DFT results

Within DFT-r2SCAN, Ge-III (-1.5% isotropic strain within the (100) plane) is found to have a theoretical smallest valence-to-conduction band gap at the same k-point of 0.756 eV.

MgGeSbAs (C2) was studied in DFT-r2SCAN, where its length of lattice vector a equals 8.745 angstrom, its lattice parameter b equals 11.66 angstrom, its c-axis lattice parameter equals 6.115 angstrom, its ρ_calc equals 4.376 g cm⁻³ and its average nearest-neighbor distance ⟨dNN⟩ equals 2.555 angstrom.

Within DFT-r2SCAN, Nb3MoRu2 (P4/mmm) is found to have a R(589 nm) of 64.42 %, a RI at 589 nm of 4.434, an absorption index k at 589 nm of 4.508, a RI at 193 nm of 0.994 and an absorption index k at 193 nm of 3.135.

Within PET-MAD-S 1.6 (machine-learned potential), B19 TiPt (Pmma) (+1% biaxial strain in the (100) plane) is found to have an elastic strain energy of 3.049 meV/atom and a mean in-plane stress σ∥ (positive = tensile) of 3.067 GPa.

FeRhPtAu5 (Pmm2) was studied in PBEsol+DMFT, where its long-time d-shell moment in the paramagnet (maximum over sites) equals 2.852 Bohr magnetons and its largest unscreened (instantaneous) d-shell local moment equals 2.967 Bohr magnetons.

C3ClN (P21/m) was studied in DSH, where its theoretical band gap equals 6.96 eV.

TiNi4Au (F-43m) was studied in MACE-MPA-0 (machine-learned potential), where its ΔEf equals -0.29 eV/atom.

BaLaFeTaO6 (I-4) (-2.4% axial strain in the [100] direction) was studied in DFT-HSE06, where its net magnetic moment μ equals 0.40 μB per atom.

Within DFT-r2SCAN, YScSe (P4/nmm) (-0.8% isotropic strain within the (001) plane) is found to have a strain perpendicular to the (001) plane of 0.468 %.

Ba4Ir4Ga2SiGe (I4mm) was studied in PET-OMat-S (machine-learned potential) (remark: without LO-TO splitting), where its top zone-centre optical mode equals 373 cm-1.

Within LDA (VWN), Al5MoRh4 (P4/mmm) (constrained to the Ti5MoRh4 lattice) is found to have a net magnetic moment μ of 0.03 μB per atom.

CsPbInCl6 (P312) (-0.75% isotropic strain within the (0001) plane) was studied in DFT-PBEsol, where its theoretical smallest valence-to-conduction band gap at the same k-point equals 3.511 eV.

Within DFT-HSE06, YRh3B (Pm-3m) (constrained to the ScRh3B lattice) is found to have a density of states within about 0.2 eV of the Fermi energy of 0.491 states/eV per atom.

Within PBEsol+D3, C5H5BrClN (Pca21) (at 0.5 GPa) (remark: doubtful) is found to have a hole effective mass mh* harmonically averaged over directions of 4.378 m₀.

Within DFT-PBEsol, UMn2Sn2 (I4/mmm) (remark: not the ground state) is found to have an elastic constant C33 of 132.1 GPa, an elastic constant C44 of 45.69 GPa, a largest atomic spin magnetic moment of 2.423 Bohr magnetons and a ν (Hill average) of 0.377.

NbV2C (Cmcm) was studied in rev-vdW-DF2, where its mean atomic volume equals 11.9 A^3/atom.